one H atom in Ru(0001) (substitutional site, top surface layer), H off-centre in the vacancy, vacancy formation energy included | BEEF-vdW on rescaled rev-vdW-DF2 geometries (remark: the same calculation in rev-vdW-DF2 missed its lab check on pure metals) | substitution energy (H taken from gaseous ½ H2, Ru returned to solid Ru) 0.98 eV | segregation energy (from the like site 4.2 Å deep, negative if this site is favored) -1.70 eV
substitutional Zr at a top-layer Si site of the Si-terminated tetragonal WSi₂(112) surface | RPBE on rescaled rev-vdW-DF2 geometries (remark: the same calculation in rev-vdW-DF2 missed its lab check on pure metals) | substitution energy (Zr taken from solid Zr, Si returned to solid Si) -0.34 eV | segregation energy (from the like site 4.4 Å deep, negative if this site is favored) -1.75 eV